{"compound": "orthorhombic yttrium fluoride", "space_group": "Pnma", "system": "(101)-oriented surface", "method": "DFT-r2SCAN", "ionization potential [eV]": 9.18}
{"compound": "Pb2ZrTiO6", "space_group": "I4mm", "method": "an optimally tuned hybrid with spin-orbit coupling", "calculated band-gap energy [eV]": 3.29}
{"compound": "Cu2MgSnTe4", "space_group": "I-42m", "method": "DFT-PBEsol", "formation enthalpy [eV atom⁻¹]": -0.26}
{"compound": "defect chalcopyrite magnesium gallium selenide", "method": "AFQMC on the volume (with the RPA's size correction)", "bulk modulus from auxiliary-field quantum Monte Carlo [GPa]": 38.8, "equilibrium volume V0 from auxiliary-field QMC [Å^3/atom]": 25.09, "relative AFQMC correction to the equilibrium volume [%]": -2.0}